First-principles data

TaW₇ in Im3̄m, No. 229 by DFT-r2SCAN -> V/N 16.1 A^3/atom